Simulation summary

sapphire (aluminum(III) oxide), Cu at the Al position, q = -1, S = 1/2, approximately C1 symmetry by DD-PBE0 on HSE06 geometries -> sum of Al atomic spin populations 0.00 electrons, sum of Cu atomic spin populations 0.82 electrons, sum of O atomic spin populations 0.18 electrons
wurtzite aluminium nitride (space group No. 186), Al vacancy, charge state 0, total spin 3/2, approximate point group C3v by DD-PBE0 on HSE06 geometries -> sum of Al atomic spin populations 0.01 electrons, sum of N atomic spin populations 2.99 electrons